bare W(110) surface, reaction C2H5S* + H2O → EtSH + OH* at a full inhibitor layer of ethanethiol (bound by EtSH → C2H5S* + ½ H2; 6.1 per nm²), supercell area of 1.48 nm² / r2SCAN+rVV10 / net Bader charge of the reacting S atom at the TS -0.55 e / net Bader charge of the reacting O atom at the TS -1.22 e / net Bader charge of the reacting H atom at the TS 0.42 e
wurtzite CoO(0001) with 5.7 bridging OH per nm² (a model of cobalt's native oxide), carrying the product of Mo(CO)6 → Mo(CO)5* + CO, H2 adsorbed, supercell area of 1.40 nm² / transition-state theory on optB88-vdW//r2SCAN+rVV10 (remark: not checked against measurements; this method nearly closes the oxide's gap) / Arrhenius E$_{des}$ for intact molecular desorption at 250 °C 0.03 eV / log10(k$_{des}$/s⁻¹) for molecular desorption at 150 °C 12.8 / log10(k$_{des}$/s⁻¹) for molecular desorption at 250 °C 12.9 / log10(k$_{des}$/s⁻¹) for molecular desorption at 350 °C 12.9 / log10(k$_{des}$/s⁻¹) for molecular desorption at 450 °C 12.9
bare Cu(111) surface, reaction [C4H11O3Si]H* + Ru(EtCp)2 → [C4H11O3Si]Ru(EtCp)* + EtCpH (Ru(EtCp)2 = bis(ethylcyclopentadienyl)ruthenium) at a full inhibitor layer of butyltrihydroxysilane (bound by Si(nBu)(OH)3 → SiC4H11O3* + ½ H2; 5.4 per nm²), surface cell area 1.48 nm², p = 10 Pa / transition-state theory on rev-vdW-DF2//r2SCAN+rVV10 (remark: not checked against measurements; from a constrained structure, not a true saddle; the reference layer relaxed to a lower form; with estimated vibrations) / decadic logarithm of the rate coefficient in s⁻¹ for reaction out of the adsorbed state at 250 °C -51.2
amorphous HfO2 with 6.7 OH per nm², reaction C4H11O3Si* + H2O → Si(nBu)(OH)3 + OH* at a full inhibitor layer of butyltrihydroxysilane (bound by Si(nBu)(OH)3 + OH* → SiC4H11O3* + H2O; 4.2 per nm²), 1.19 nm² cell / r2SCAN+rVV10 (remark: this method missed its lab check on layers' densities and losses; one patch of a glass that a learned potential made; the reference surface relaxed to a lower form) / reaction energy to the adsorbed products, relative to the separated reactants -0.10 eV / reaction energy between isolated reactants and isolated products 1.32 eV / product desorption energy 1.42 eV
bare TiN(100), reaction Ru(tmm)(CO)3 → Ru(tmm)(CO)2* + CO* (Ru(tmm)(CO)3 = tricarbonyl(trimethylenemethane)ruthenium) at a full inhibitor layer of benzoic acid (bound by PhCOOH → C7H5O2* + ½ H2; 5.6 per nm²), 1.78 nm² cell, gas at 10 Pa / transition-state theory on optB88-vdW//r2SCAN+rVV10 (remark: not checked against measurements; a surface atom is drawn up, over an unknown barrier; from a constrained structure, not a true saddle; the final products' energy is unknown; with estimated vibrations) / log10 of the site-normalized net reaction rate in s⁻¹ at 150 °C, with competing channels neglected -79.4 / log10 of the site-normalized net reaction rate in s⁻¹ at 250 °C, with competing channels neglected -64.7 / log10 of the site-normalized net reaction rate in s⁻¹ at 350 °C, with competing channels neglected -54.7
bare Ru(0001) surface, bis(ethylcyclopentadienyl)ruthenium adsorbed on a full inhibitor layer of imidazole (bound by imidazole → C3H3N2* + ½ H2; 4.4 per nm²), less one molecule per cell,, supercell area of 1.57 nm² / transition-state theory on rev-vdW-DF2//r2SCAN+rVV10 (remark: not checked against measurements; with estimated vibrations) / Arrhenius E$_{des}$ for intact molecular desorption at 250 °C 0.68 eV / log10(k$_{des}$/s⁻¹) for molecular desorption at 150 °C 10.1 / log10(k$_{des}$/s⁻¹) for molecular desorption at 250 °C 11.7 / log10(k$_{des}$/s⁻¹) for molecular desorption at 350 °C 12.7
a-SiO$_{2}$ (4.1 OH/nm²), reaction [C2H3O2]* + CoCp(CO)2 → [C2H3O2]Co(C5H5)(CO)* + CO (CoCp(CO)2 = dicarbonyl(cyclopentadienyl)cobalt) at a full inhibitor layer of acetic acid (bound by AcOH + OH* → C2H3O2* + H2O; 3.4 per nm²), less one molecule per cell,, supercell area of 1.45 nm² / r2SCAN+rVV10 (remark: an unconfirmed saddle; one patch of a glass that a learned potential made; the slab has a lower form) / net Bader charge of the reacting O atom at the TS -1.22 e / net Bader charge of the reacting Co atom at the TS 0.82 e / net Bader charge of the reacting C atom at the TS 1.02 e
H/4H-SiC(0001) (one H on every first-layer Si), reaction Si-H* + MoF6 → Si-F* + MoHF5, surface cell area 0.98 nm², p = 10 Pa / transition-state theory on r2SCAN+rVV10 (remark: this method missed its lab check on sticking probabilities; on the hexagonally stacked one of this polytype's two terraces) / log10(k_−1/s⁻¹) for the reverse step at 250 °C -2.3 / log10 of the reactive sticking probability at 250 °C -15.0
amorphous MoO$_{3}$ with an OH density of 4.1 nm⁻², as a model of native Mo oxide, tricarbonyl(trimethylenemethane)ruthenium adsorbed on a full inhibitor layer of pyridine (bound by pyridine → C5H4N* + H*; 2.0 per nm²), less one molecule per cell,, surface cell area 1.46 nm², p = 10 Pa / transition-state theory on optB88-vdW//r2SCAN+rVV10 (remark: not checked against measurements; one patch of a glass that a learned potential made; with estimated vibrations) / log10 of the equilibrium fractional coverage by the intact molecule at 250 °C, ignoring reactions -5.6
bare Mo(110) surface, inhibitor layer of hexanethiol (bound by HexSH → C6H13S* + ½ H2), supercell area of 1.54 nm² / rev-vdW-DF2//r2SCAN+rVV10 (remark: r2SCAN+rVV10 missed its lab check on layers' densities and losses) / coverage-dependent reaction energy per added molecule (0 to 0.7 molecules per nm²) -2.99 eV
a-Al$_{2}$O$_{3}$ (7.2 OH/nm²), reaction O-H* + MoO2Cl2 → O-MoO2Cl* + HCl at a full inhibitor layer of trimethoxy(phenyl)silane (bound by SiPh(OMe)3 + H* → SiC8H11O2* + CH4O; 1.8 per nm²), less one molecule per cell,, supercell area of 1.11 nm² / HSE06-D3(BJ)//r2SCAN+rVV10 (remark: not checked against measurements; one patch of a glass that a learned potential made; the slab has a lower form) / reaction energy to the adsorbed products, relative to the separated reactants -1.31 eV / reaction energy between isolated reactants and isolated products -0.99 eV
hydroxylated monoclinic ZrO2(-111), with 4.5 bridging OH per nm², carrying the product of O-H* + Ru(PhEt)(Et-chd) → O-Ru(PhEt)(Et-chd·H)*, H2 adsorbed, supercell area of 1.33 nm² / transition-state theory on r2SCAN+rVV10 (remark: not checked against measurements) / Arrhenius E$_{des}$ for intact molecular desorption at 250 °C 0.16 eV / log10 of the pre-exponential factor for molecular desorption in s⁻¹ at 250 °C 13.9 / log10(k$_{des}$/s⁻¹) for molecular desorption at 150 °C 12.0 / log10(k$_{des}$/s⁻¹) for molecular desorption at 250 °C 12.3 / log10(k$_{des}$/s⁻¹) for molecular desorption at 350 °C 12.6 / log10(k$_{des}$/s⁻¹) for molecular desorption at 450 °C 12.7
Cl/NH-terminated β-Si$_{3}$N$_{4}$(0001) (6.0 Cl nm⁻², 6.0 NH nm⁻²), reaction MoF6 → MoF5(Cl)* + F* (in which the surface's Si-Cl bond parts, with what it took from the surface in brackets), surface cell area 1.50 nm², p = 10 Pa / transition-state theory on optB88-vdW//r2SCAN+rVV10 (remark: r2SCAN+rVV10 missed its lab check on sticking probabilities; a product has no bond to the surface, and might desorb) / log10(k_−1/s⁻¹) for the reverse step at 250 °C -10.0